DFT results

Formula	Space group	Case	Method	Remark	Surface energy γ [J m-2]
(1 1 0)-oriented Zr2TiNbN4 surface	P4mm	t_film = 8.9 Å	PBEsol	-	1.42
(0 1 0)-oriented PbCd3Se2Te2 surface	Amm2	t_film = 5.0 Å	MS-PBEl	doubtful: it includes the strain energy of another functional's geometry	0.24
(10-10)-oriented Sc6MoAs2 surface	P-62m	t_film = 12.6 Å	HSE06	doubtful: it includes the strain energy of another functional's geometry	1.02
Sc2AuAl3	P63/mmc	(10-10) surface, 13.9 Å film	PBEsol	-	1.45
(1 0 0)-oriented YAgSnTe3 surface	P21/m	t_film = 8.5 Å	HISS+SOC	doubtful: it includes the strain energy of another functional's geometry	0.33
(10-10)-oriented Y3Rh2NiIn3 surface	P-62m	t_film = 19.3 Å	HISS	doubtful: it includes the strain energy of another functional's geometry	1.43
(1 1 0)-oriented Y3PdAg2 surface	P4/mmm	t_film = 10.0 Å	HSE06	doubtful: it includes the strain energy of another functional's geometry	1.01
(0 1 0)-oriented CaZnAs surface	C2/m	t_film = 10.5 Å	HSE12s	doubtful: it includes the strain energy of another functional's geometry	0.66
BaCrO4	Cmcm	(001) surface, 15.9 Å film	PBEsol	-	0.23
RbHgF2Br	P21/m	(110) surface, 15.6 Å film	r²SCAN	-	0.14
(11-20)-oriented PtNiF2 surface	R-3m	t_film = 4.2 Å	r²SCAN	-	1.02
(1 0 0)-oriented Pb6S5Te surface	C2/m	t_film = 10.4 Å	PBEsol	-	0.46
(10-10)-oriented SrGa5 surface	P6/mmm	t_film = 11.8 Å	r2SCAN+SOC	doubtful: it includes the strain energy of another functional's geometry	0.72
(11-20)-oriented Sr2Au2PAs surface	P-6m2	t_film = 4.4 Å	MACE-MPA-0 (machine-learned potential)	-	0.73
(0 1 0)-oriented Be2ZnTe3 surface	Cc	t_film = 12.2 Å	MACE-MPA-0 (machine-learned potential)	-	0.29
MnRhNiAl	F-43m	(110) surface, 8.3 Å film	r²SCAN	doubtful: it includes the strain energy of another functional's geometry	2.00